Zn15PtTe16 (I-42m) by HSE06 => calculated band gap E_g 0.52 eV